InGeTe (space group R-3m), atomically thin sheet, 2L by rVV10 => energy of cleavage 0.35 J m⁻²
NiO2 (space group P6_3mc), atomically thin sheet, 3L by r2SCAN+rVV10 => energy of cleavage 0.41 J m⁻²
Sn2TeSe6 (space group C2/m), sheet, 2 layers by PET-OMat-S+D3(BJ) (machine-learned potential) => energy of cleavage 0.38 J m⁻²
SnSr2I6 (space group C2/m), atomically thin sheet, layer number N = 1 by rVV10 => energy of cleavage 0.22 J m⁻²